Simulation summary

Within HSE06 on r2SCAN geometries, a Ga atom (bonded to 4 O; 3.46 Å from the defect) at an O vacancy holding two H (charge +2; as one H on metal and a hydroxyl; the missing O was bonded to 3 Ga; nearest metals Ga at 1.8 Å, Ga at 2.3 Å, Ga at 2.7 Å, Ga at 3.0 Å and Ga at 3.0 Å) in amorphous In-Ga-O with In:Ga = 1:2 (remark: such values missed their lab check; a learned potential made the glass) is found to have a nuclear quadrupole coupling constant C_Q of ⁷¹Ga of -17.8 MHz.

Within DFT-r2SCAN, Cu substituting for Ni at the coincidence interface of NiAl(110) with N-terminated wurtzite AlN(000-1) (most stable site, one solute atom per 0.93 nm², matched at 8:11 surface cells, rotated by 12.4°, AlN strained by 3.7% and -2.7%) (remark: an idealized interface, with no sites tried inside the AlN) is found to have a r_min(Cu–N) measured from the solute of 1.99 Å, a r_min(Cu–Al) measured from the solute of 2.39 Å, a r_min(Cu–Ni) measured from the solute of 2.68 Å, a QTAIM charge of the Cu solute of -0.45 e, an atomic magnetic moment of the Cu solute, Hirshfeld partitioning of 0.00 μ_B and a Voronoi volume VV of solute Cu of 14.2 Å3.

Within DFT-HSE06, a defect pair of a Mg atom occupying a Hf lattice site and a W atom occupying a Hf lattice site in baddeleyite-type hafnia (charge +1, spin 1/2, about C1 symmetry, nucleus: Hf with 7 O at 2.04 to 2.24 Å, 2.24 Å from the atom with the most spin) (remark: this charge is never the stable one; the isotropic part lacks core polarization) is found to have a ¹⁷⁷Hf isotropic hyperfine parameter a_iso of -14.6 MHz and a dipolar ¹⁷⁷Hf hyperfine coupling constant T (A∥ = a_iso + 2T) of -0.68 MHz.

The band of the scissor of CH2 bonded to C and Ru (mixed with the antisymmetric deformation of CH3 bonded to Pt; C-C stretch of CH2 bonded to C and Ru; one mode per cell) at the reacting site after the step Pt(MeCp)Me3 → C9H15Pt* + H* (Pt(MeCp)Me3 dissociates at a C-H bond of the ring's methyl) on bare Ru(0001) (1.0 nm² cell) was studied in r2SCAN+rVV10 (remark: not checked against measurements; the product may have lower forms), where its IIR per cell (E ⊥ surface) equals 1.6 km/mol.

Within HSE06 (partly with r2SCAN force constants) + T-matrix, Bi on Mg's site in MgO (Fm-3m) (charge +3) (remark: not checked against measurements; the defect's scattering is probably a little low; a charged defect's resonance can depend on the cell's size) is found to have a lowest phonon resonance frequency (sharp or broad resonance) in the scattering phase shifts of 3.8 THz.

Within r2SCAN+rVV10, a (100)-oriented freestanding β-Ga2O3 (C2/m) film 6 cation layers thick (1 indium in place of gallium per 35 Å² cell, second cation layer, clean surfaces, 2×1, Miller indices from a 12.2×3.0×5.8 Å cell) (remark: not checked against measurements; the k-mesh can miss a band edge) is found to have a dopant-side surface ionization potential of 7.18 eV, an ionization energy (IE) on the side opposite the dopants of 7.35 eV, a dopant-side electron affinity of 4.41 eV, a depth of the conduction band minimum below the vacuum level of the far face of 4.58 eV and a computed energy band gap (counting any surface states) of 2.8 eV.

Within LAK on r2SCAN geometries, an O atom (neighbours Zn at 1.91 Å (which has 4 O), Zn at 2.06 Å (4 O), Zn at 2.07 Å (4 O), In at 2.14 Å (2 O); 3.1 Å from the defect) at an O vacancy holding one H (charge 0; as H on metal; the missing O was bonded to 2 In and 2 Zn; nearest metals In at 1.6 Å, In at 2.1 Å, Zn at 2.3 Å, Zn at 3.1 Å and Zn at 3.5 Å) in In-Ga-Zn oxide (amorphous, 5:1:6 metal atomic ratio) (remark: a learned potential made the glass; it may ionize in a larger cell; this form is never the stable one in HSE06) is found to have a spin-up minus spin-down s-electron count in the atomic PAW sphere of 0.005 electrons and a l = 1 projected spin population in the atom's PAW augmentation sphere of 0.056 electrons.

Within RPBE at r2SCAN's lattice, a defect pair of an O-site vacancy and a H interstitial defect in C-type scandia (charge +1, C1 symmetry, local vibrational mode: the 3rd highest of 3) (remark: the H fills the vacancy) is found to have a harmonic vibrational frequency of 886 cm-1.

The reaction O-AlEt2* + O3 → O-AlEt(CH2CH2-OOOH)* (oxidant's insertion; following O-H* + AlEt3 → O-AlEt2* + C2H6; the grafted Al is bonded to one O and one OH of the surface) on hydroxylated α-cristobalite SiO2(101) with 4.9 single silanols per nm² (1.63 nm² surface cell) was studied in r2SCAN+rVV10, where its C-O bond length of the newly formed bond in the product equals 1.49 Å and its H-O bond length of the newly formed bond in the product equals 0.98 Å.

An O vacancy holding one H (charge 0; as H on metal; the missing O was bonded to 2 In and 1 Ga; nearest metals In at 2.0 Å, In at 2.1 Å, Ga at 2.2 Å, Ga at 3.4 Å and In at 3.5 Å) in amorphous InGaZnO4 (cooled at 270 K/ps) was studied in DFT-HSE06 (remark: not checked against measurements; a learned potential made the glass; the structure isn't a minimum in HSE06; a separate and much higher structure than the next lower charge's), where its energy of charge state q minus the mean energy of states q−1 and q+1 (q is never stable when positive) equals 2.66 eV.

Within ωB97M-V/C-PCM//B3LYP-D4, the aqueous MoO2(OH)-OMoO2OH + HF2⁻ reaction (Mo–O cleavage, MoO3 cluster model) (1 supplementary explicit water, [etchant] 1 mol/L, the new group coordinating to the metal as the first step) (remark: this method missed its lab check; the metal has fewer neighbors than in many solids, so may react far more easily than its film; the metal may hold too few waters; with so few waters the barrier may be far off; ωB97M-V's barriers on metals are below measured ones; forms with a further bridge, which can be much lower, were left out) is found to have a free energy of activation ΔG_act (25 °C, max. rise from reactants or any prior minimum) of 31.7 kJ mol⁻¹ and a log₁₀(k_TST/s⁻¹) per bond (25 °C, [etchant] = 1 M) of 7.2.

the reaction Hf(cyclo[CCHCHCHCH])Cp(NH)Cl* → HfCp(NH)Cl* + cyclo[CCHCHCHCH]* on Hf/N-terminated HfN(100) was studied in optB88-vdW//rev-vdW-DF2 (remark: the same calculation in rev-vdW-DF2 missed its lab check; DFT didn't follow the whole path), where its barrier height from the adsorbed reactant to the transition state equals 0.94 eV.